First-principles data

r²SCAN+rVV10 predicts that P63/mmc Ti(10-10) on I41/amd ZrSiO4(110) has a minimum interfacial distance of 2.14 angstrom and an interfacial dipole energy of -0.193 eV.

DFT (r2SCAN) predicts that BaLaFe2O5 in P4/mmm has a mean atomic volume of 13.6 Å3/atom.

r²SCAN+rVV10 predicts that Fm-3m BaF2(111) on C2/c ZrMo2O8(20-1) has a work of separation W_sep of 1.18 J m-2, a minimum interfacial distance of 2.05 angstrom and an interfacial dipole energy of -2.34 eV.

DFT (r2SCAN) predicts that triclinic intermetallic Ho4Pt9Al24 in P-1 has a mean atomic volume of 16.8 Å3/atom.

r²SCAN+rVV10 with HSE06 band edges gives a cubic ZnS(100)/tetragonal Sr2ZnN2(001) heterostructure a valence band step from Sr2ZnN2 to ZnS of -1.65 eV and a conduction band step from Sr2ZnN2 to ZnS of 0.134 eV.

r²SCAN+rVV10 gives the Ru(0001)–Ta-terminated TaN(10−11) (tungsten carbide structure) interface a work of separation W_sep of 4.99 J m-2, a work of adhesion (capped at twice the metal surface energy) of 4.99 J m-2, a contact angle of 57.5 degrees and a vertical distance across the interface of 2.26 angstrom.

r²SCAN+rVV10 gives R-3c InF3(01-12) on Pca21 Bi2MoO6(120) a work of separation W_sep of 0.575 J m-2, a minimum interfacial distance of 2.07 angstrom and an interfacial dipole energy of -0.132 eV.

DFT (r2SCAN) predicts that hexagonal TaW3C4 (tantalum tungsten carbide) in P-6m2 has a magnetization M of 0.00 Bohr magnetons per atom.

r²SCAN+rVV10 predicts that a film of cubic Li2Se(111) on cubic Li2S(111) has a work of separation W_sep of 0.910 J m-2, a minimum interfacial distance of 2.45 angstrom and an interfacial dipole energy of -0.0397 eV.

r²SCAN+rVV10 predicts that a film of cubic CaF2(110) on orthorhombic SrBi2Ta2O9(100) has a minimum interfacial distance of 2.25 angstrom.

DFT (r2SCAN) gives tetragonal intermetallic ScZr2Ti2Os5 in P4/mmm a mean atomic volume of 16.1 Å3/atom.

r²SCAN+rVV10 gives a film of cubic Ca(100) on orthorhombic Y3Ge5(011) a work of separation W_sep of 2.07 J m-2, a minimum interfacial distance of 2.93 angstrom and a Φ(Ca) − Φ(Y3Ge5) of -1.57 eV.

HSE06 with spin–orbit coupling gives Al0.875Ga0.125N/AlN on AlN(10−10) (remark: this method failed a lab check: barrier for holes) a valence band step from AlN to Al0.875Ga0.125N of 0.104 eV.

r²SCAN+rVV10 gives Pm-3m MgAg(110) on Fm-3m CoSi2(111) a work of separation W_sep of 2.30 J m-2, a minimum interfacial distance of 2.48 angstrom and a Φ(MgAg) − Φ(CoSi2) of -1.01 eV.

r²SCAN+rVV10 predicts that a film of cubic ZnTe(110) on cubic CsF(110), fit 3 has a work of separation W_sep of 0.503 J m-2, a minimum interfacial distance of 2.03 angstrom and an interfacial dipole energy of 3.59 eV.

r²SCAN+rVV10 predicts that a film of cubic HoTl(110) on hexagonal AlN(11-20) has a minimum interfacial distance of 2.27 angstrom and an interfacial dipole energy of 0.173 eV.

r²SCAN+rVV10 gives a film of rhombohedral Bi(0001) on cubic ZnS(100) (remark: this method failed a lab check: work of separation) a work of separation W_sep of 0.414 J m-2.

r²SCAN+rVV10 with HSE06 band edges predicts that a cubic CaF2(110)/tetragonal CuGaS2(110) heterostructure has a valence band step from CuGaS2 to CaF2 of -4.82 eV and a conduction band step from CuGaS2 to CaF2 of 2.49 eV.

r²SCAN+rVV10 with HSE06 band edges gives a trigonal MgCl2(0001)/trigonal Ge2Sb2Te5(0001) heterostructure a valence band step from Ge2Sb2Te5 to MgCl2 of -4.35 eV and a conduction band step from Ge2Sb2Te5 to MgCl2 of 2.32 eV.

r²SCAN+rVV10 predicts that a film of trigonal NiTe2(0001) on cubic HgF2(111) (remark: this method failed a lab check: work of separation) has a work of separation W_sep of 0.827 J m-2.

r²SCAN+rVV10 with HSE06 band edges predicts that Fm-3m NaCl(110) on P-4m2 CdZnTe2(100) [zincblende (110)], fit 2 has a valence band step from CdZnTe2 to NaCl of -2.88 eV and a conduction band step from CdZnTe2 to NaCl of 2.27 eV.

r²SCAN+rVV10 gives a film of hexagonal MoC(10-10) on InSe(0001) (P-6m2) a minimum interfacial distance of 1.96 angstrom and an interfacial dipole energy of 0.238 eV.

r²SCAN+rVV10 with HSE06 band edges predicts that P42/mnm MoO2(101) on P42/mnm SnO2(101) (remark: this method failed a lab check: a barrier's change between two metals on one substrate) has a Schottky barrier height for electrons of -0.183 eV and a Schottky barrier height for holes of 3.04 eV.

hybrid DFT (HSE06) predicts that monoclinic Zr12O13 (zirconium oxide) in C2 has a theoretical energy band gap of 0.33 eV.